Computed values

1. bilayer of WSSe (Se-W-S from the bottom) over WSSe (S-W-Se from the bottom) along the sliding path from AbA BcB to AbA CaC, out-of-plane pressure of 1 GPa, stacking labeled bottom to top, anions in uppercase: optB86b-vdW (remark: not checked against measurements) in-plane lattice parameter a constrained to the monolayer value 3.232 Å, change in the electrostatic potential offset (upper vacuum plateau minus lower) 98.1 mV, 2D ferroelectric polarization (half the magnitude of the out-of-plane dipole change per area on switching) 0.434 pC/m, 2D elastic stiffness c11 (single layer) 138.3 N/m, 2D elastic stiffness c12 (single layer) 26.7 N/m
2. parallel bilayer van der Waals heterostructure of MgCl₂ on HfS₂ undergoing interlayer sliding from AbC AbC to AbC BcA, stacking sequence read from the bottom up, capital letters denote anions, lattice-matched by strain: optB86b-vdW (remark: not checked against measurements) lattice const. 3.617 Å, change in the electrostatic potential offset (upper vacuum plateau minus lower) -38.3 mV, 2D ferroelectric polarization (half the magnitude of the out-of-plane dipole change per area on switching) 0.170 pC/m, peak sliding shear stress from the AbC AbC stacking configuration 294 MPa